Calculated properties

A silicon–nitrogen defect pair (Si_{Hf}–N_{O}) in ferroelectric orthorhombic HfO2 (in its lowest form at each charge) was studied in hybrid DFT (HSE06) (remark: not checked against measurements), where its relaxation volume (charge +3, Fermi level at the valence band top) equals -1.6 Å³, its relaxation volume (charge +3, Fermi level at the conduction band bottom) equals 2.6 Å³, its slope of the formation energy with tensile biaxial strain in the (001) plane (charge +3, Fermi level at the valence band top) equals -48 meV/% and its slope of the formation energy with tensile strain under uniaxial stress along [100] (charge +3, Fermi level at the valence band top) equals -23 meV/%. Within hybrid DFT (HSE06), Si on Zr's site next to a vacancy of O in monoclinic ZrO2 [P21/c] (in its lowest form at each charge) (remark: not checked against measurements) is found to have a relaxation volume (charge +2, Fermi level at the valence band top) of -1.4 Å³, a relaxation volume (charge +2, Fermi level at the conduction band bottom) of -2.6 Å³, a slope of the formation energy with tensile biaxial strain in the (001) plane (charge +2, Fermi level at the valence band top) of 213 meV/% and a slope of the formation energy with tensile strain under uniaxial stress along [100] (charge +2, Fermi level at the valence band top) of 72 meV/%.